Cd₃Zn₂HgO₆ (C2/m) by DFT-PBEsol -> volume 12 Å³/atom